When the gas-phase dissociative ionization e⁻ + ZnEt2(AsH3) → ZnEt2 + AsH3⁺ + 2 e⁻ is calculated with ωB97M-V//ωB97X-D3(BJ) (remark: not checked against measurements), the 0 K thermochemical limit for the reaction is 9.81 eV.
When the ion-pair dissociation channel e⁻ + Si$_{2}$Cl$_{6}$ → SiCl$_{3}$⁻ + SiCl$_{3}$⁺ + e⁻ (gas phase) is calculated with ωB97M-V//ωB97X-D3(BJ) (remark: not checked against measurements), the 0 K thermochemical limit for the reaction is 8.08 eV.